{"compound": "Ba4LiZn", "space_group": "P4/mmm, no. 123", "method": "DFT-r2SCAN", "density of states within about 0.2 eV of the Fermi level [states/eV per atom]": 1.143}
{"compound": "Pd2Si3", "space_group": "P63/mmc", "method": "DFT-r2SCAN", "density of states within about 0.2 eV of the Fermi level [states/eV per atom]": 0.257}
{"compound": "Cr7Al2", "space_group": "P-3m1", "method": "OFR2", "density of states within about 0.2 eV of the Fermi level [states/eV per atom]": 0.748}
{"compound": "ZrIrRhIn", "space_group": "I-4m2, no. 119", "method": "DFT-PBEsol", "density of states within about 0.2 eV of the Fermi level [states/eV per atom]": 0.270, "mean Fermi velocity [10⁵ m/s]": 7.153, "shear modulus (Hill average) [GPa]": 87.01, "Young's modulus (Hill average) [GPa]": 228.2, "elastic constant C11 [GPa]": 279.3, "elastic constant C12 [GPa]": 149.2}
{"compound": "PtAl", "space_group": "P4/nmm, no. 129", "method": "optB86b-vdW", "density of states within about 0.2 eV of the Fermi level [states/eV per atom]": 0.268, "mean Fermi velocity [10⁵ m/s]": 10.16, "Drude plasma energy (mean over directions) [eV]": 7.366, "Drude plasma energy (in the basal plane) [eV]": 7.428, "Drude plasma energy (along c) [eV]": 7.239, "resistivity times mean free path, ρλ (mean over directions) [10⁻¹⁶ Ω m²]": 9.818}
{"compound": "Hf2SnSb3", "space_group": "P-4m2, no. 115", "system": "+1.5% biaxial strain in the (100) plane", "method": "TPSS", "density of states within about 0.2 eV of the Fermi level [states/eV per atom]": 0.380}
{"compound": "Ca2Ni3As", "space_group": "R-3m, no. 166", "method": "DFT-r2SCAN", "density of states within about 0.2 eV of the Fermi level [states/eV per atom]": 0.543}
{"compound": "ordered Si0.5Sn0.5", "space_group": "Cm, no. 8", "method": "DFT (LDA)", "density of states within about 0.2 eV of the Fermi level [states/eV per atom]": 0.413}
{"compound": "LaPtSn", "space_group": "P-6m2, no. 187", "system": "-3.6% biaxial strain in the (11-20) plane", "method": "r2SCAN+rVV10", "density of states within about 0.2 eV of the Fermi level [states/eV per atom]": 0.372, "mean Fermi velocity [10⁵ m/s]": 5.210, "mean in-plane stress, positive in tension [GPa]": -4.793}
{"compound": "NbSi3CGe3", "space_group": "R3m, no. 160", "method": "DFT-r2SCAN", "density of states within about 0.2 eV of the Fermi level [states/eV per atom]": 0.390}
{"compound": "TaNi6Cd", "space_group": "P4/mmm", "method": "DFT-r2SCAN", "density of states within about 0.2 eV of the Fermi level [states/eV per atom]": 0.835}
{"compound": "Pd3Zn", "space_group": "P-6m2, no. 187", "system": "on the lattice of Cu3Zn", "method": "rSCAN", "density of states within about 0.2 eV of the Fermi level [states/eV per atom]": 0.674, "mean Fermi velocity [10⁵ m/s]": 5.045}
{"compound": "CuTe (copper(II) telluride)", "space_group": "R3m, no. 160", "method": "HSEsol", "density of states within about 0.2 eV of the Fermi level [states/eV per atom]": 0.507}
{"compound": "Y6Al2N", "space_group": "Fm-3m, no. 225", "method": "WC", "density of states within about 0.2 eV of the Fermi level [states/eV per atom]": 0.730}
{"compound": "BaCuZn2", "space_group": "R3m, no. 160", "method": "r2SCAN+SOC", "density of states within about 0.2 eV of the Fermi level [states/eV per atom]": 0.549, "mean Fermi velocity [10⁵ m/s]": 5.534}
{"compound": "CrRu2Zn", "space_group": "Fm-3m", "system": "at 10 GPa", "method": "DFT-r2SCAN", "density of states within about 0.2 eV of the Fermi level [states/eV per atom]": 0.538, "mean Fermi velocity [10⁵ m/s]": 3.136}
{"compound": "V2PdN", "space_group": "P63/mmc, no. 194", "system": "on the lattice of Ti2PdN", "method": "DFT-r2SCAN", "density of states within about 0.2 eV of the Fermi level [states/eV per atom]": 0.702}
{"compound": "VNbCSn", "space_group": "P-6m2, no. 187", "method": "rev-vdW-DF2", "density of states within about 0.2 eV of the Fermi level [states/eV per atom]": 0.595}
{"compound": "ordered Ga0.5Al0.5O", "space_group": "R-3m, no. 166", "system": "+1.2% uniaxial strain along [1-100]", "method": "AM05", "density of states within about 0.2 eV of the Fermi level [states/eV per atom]": 0.025, "energy relative to the unstrained cell [meV/atom]": 1.302, "uniaxial stress, positive in tension [GPa]": 3.558}
{"compound": "ScTa5", "space_group": "Cmmm, no. 65", "system": "on the lattice of ScMo5", "method": "DFT-HSE06", "density of states within about 0.2 eV of the Fermi level [states/eV per atom]": 1.061}
{"compound": "Ta5Mo", "space_group": "P-3m1", "method": "HSEsol+SOC", "density of states within about 0.2 eV of the Fermi level [states/eV per atom]": 0.800}
{"compound": "TaMoZn4", "space_group": "F-43m", "method": "DFT-HSE06", "density of states within about 0.2 eV of the Fermi level [states/eV per atom]": 0.281}
{"compound": "V3S4Se2", "space_group": "P3m1, no. 156", "system": "on the lattice of Sn3S4Se2", "method": "DFT (LDA)", "density of states within about 0.2 eV of the Fermi level [states/eV per atom]": 1.218, "spin polarisation near the Fermi level [%]": 89.85, "largest spin moment on one atom [μB]": 1.254}
{"compound": "TiMo2Si2C5", "space_group": "P3m1, no. 156", "method": "r2SCAN-L", "density of states within about 0.2 eV of the Fermi level [states/eV per atom]": 0.373}